Computed values

| Compound | Space group | System | Theory | Remark | Result |
|---|---|---|---|---|---|
| Pt5Au | P4/mmm | - | LDA | - | density of states N(E) averaged over approximately E_F ± 0.2 eV 1.444 states/eV per atom |
| MnFe5Ga4 | P4/mmm | under +2.25% shear between [100] and [001] | HSE06 | doubtful: it relaxed to a cell whose proportions differ from the given one's by over 8% | density of states N(E) averaged over approximately E_F ± 0.2 eV 0.260 states/eV per atom; spin polarization near the Fermi level -11.42 %; largest on-site spin moment 4.028 μ_B; E_strain 10.01 meV/atom; shear stress τ 0.911 GPa |
| LaBiS | P4/nmm | biaxially strained by -2.4% in the (001) plane | v2-sregTM | doubtful: the k-mesh, or the interpolation on it, may be too coarse | density of states N(E) averaged over approximately E_F ± 0.2 eV 0.106 states/eV per atom |
| YZnSn2 | P4/nmm | +2.4% uniaxial strain parallel to [100] | vdW-DF2 | - | density of states N(E) averaged over approximately E_F ± 0.2 eV 0.420 states/eV per atom |
| La2Cu2AlGa5 | Amm2 | -2.4% uniaxial strain along [001] | HISS+SOC | - | density of states N(E) averaged over approximately E_F ± 0.2 eV 0.309 states/eV per atom |
| Ba2InSbP | P21/m | under 0.5 GPa | PBEsol | - | density of states N(E) averaged over approximately E_F ± 0.2 eV 0.472 states/eV per atom |
| ReW2S2Se4 | P3m1 | - | LDA | - | density of states N(E) averaged over approximately E_F ± 0.2 eV 0.273 states/eV per atom |
| BaPdAs | P-6m2 | - | PBEsol | doubtful: the average over energy may be far from the value at the Fermi level itself, and can even change the other way | density of states N(E) averaged over approximately E_F ± 0.2 eV 0.658 states/eV per atom |